DFT results

Calculations on Br$_4$F$_2$PaTl$_2$ in C2/m, monoclinic with r2SCAN+rVV10 yield a nearest-neighbour Pa–F distance of 2.09 Å, a nearest-neighbour Pa–Br distance of 2.85 Å and a nearest-neighbour Tl–F distance of 2.96 Å.